Calculated properties

According to r2SCAN+rVV10, w-Al0.67Sc0.33N:La with La at 8.33% of cation sites ((0001) film, ε_xx = ε_yy = -2%, single SQS cell (Al28Sc16La4N48), single ferroelectric domain) (remark: this method missed its lab check) has an effective piezoelectric coefficient d33,f of a clamped film along the film normal of 7.98 pm/V.
According to r2SCAN, w-GaN:Y with Y at 8.33% of cation sites ((0001) film, ε_xx = ε_yy = +1%, single SQS cell (Ga44Y4N48), single ferroelectric domain) (remark: the same calculation in r2SCAN+rVV10 missed its lab check) has an effective piezoelectric coefficient d33,f of a clamped film along the film normal of 3.87 pm/V.